DFT results

crystal & symmetry & functional & calculated band gap Eg [eV] \\
\hline
titanium pyroarsenate & #14 & HSE06 & 4.78 \\